DFT results

ZrCl adsorbed on Si-terminated ZrSi2(021) (axes c < a < b)
functional: rev-vdW-DF2
shortest Zr-Si distance (adsorbate Zr, surface Si): 2.64 angstrom
d_min(Zr_ads-Zr_surf): 3.12 angstrom
Zr–Cl bond length in the adsorbate: 2.36 angstrom